MACE-MPA-0 (machine-learned potential) predicts that Co3Ge2Se2 (space group R-3m) has a compression modulus of 105 GPa.
PBEsol+D3(BJ) predicts that beta-InSe (starting from the P63/mmc structure) has a compression modulus of 34 GPa. When InSe (γ, R3m) is measured, the bulk modulus is 24 GPa (single crystal, single-crystal XRD).
rVV10 gives ReVS2Se2 (space group P-6m2) a compression modulus of 50 GPa.
r²SCAN predicts that YAsS (space group Pnma) has a compression modulus of 87 GPa.
GGA-PBEsol gives TiPt7 (space group P-6m2) a compression modulus of 274 GPa.
PET-MAD-S 1.6 (machine-learned potential) predicts that Sr2CaTl2As4 (space group C2/m) has a compression modulus of 42 GPa.
EAM (force field) gives FePt2Ag (space group P4/mmm) a compression modulus of 177 GPa.
EAM (force field) predicts that MoPt3Co2 (space group P-6m2) has a compression modulus of 234 GPa.
GGA-PBEsol predicts that Al3As2Sb (space group Immm) has a compression modulus of 79 GPa.
HSE gives ZrTi2S (space group Cmcm) a compression modulus of 151 GPa.
GGA-PBEsol gives CsLaSeTe (space group R3m) a compression modulus of 30 GPa.
GGA-PBEsol gives CsTiS2 (space group R3m) a compression modulus of 53 GPa.
BEEF-vdW gives Cs2UO2Br4 (space group C2/m) a compression modulus of 11 GPa.
MACE-MPA-0 (machine-learned potential) gives AgCu2AsTe3S (space group Cm) a compression modulus of 43 GPa.
PET-OMAD-S (machine-learned potential) predicts that NiAs-type BaO (space group P63/mmc) has a compression modulus of 71 GPa. When BaO (Fm-3m) is measured, the bulk modulus is 74.06 GPa (298 K, isothermal).
r²SCAN predicts that SrAuAs (space group P-6m2) has a compression modulus of 63 GPa.